DFT results

According to r2SCAN+rVV10, Cs2PtXe in Fm-3m has a cell volume per atom of 39 A^3/atom.